Calculations on cubic barium lithium fluoride (No. 221) with DFT-PBEsol yield an E_form of -3.52 eV per atom.